First-principles data

wurtzite AlN (space group P6_3mc), oxygen substituting for nitrogen adjacent to calcium substituting for aluminum, charge +1, spin 1/2, about C1 symmetry, nucleus: Al with 4 N at 1.86 to 1.94 Å, 1.94 Å from the atom with the most spin | r2SCAN on HSE06 geometries (remark: the isotropic part lacks core polarization) | ²⁷Al Fermi contact coupling A_iso -21.3 MHz | ²⁷Al anisotropic hyperfine constant b (A∥ = a + 2b) 0.80 MHz